{"compound": "Co (cobalt metal)", "space_group": "P63/mmc", "system": "(20-23) surface, miscut from (10-11), no reconstruction, short first interlayer spacing on the terrace, second-lowest-energy step-edge termination (PBEsol), minimum coordination number 7 at Co", "method": "PBEsol", "remark": "not checked against measurements", "E_vac − EF [eV]": 4.8, "experiment": "Co (phase not stated): work function = 5 eV (clean surface in vacuum)"}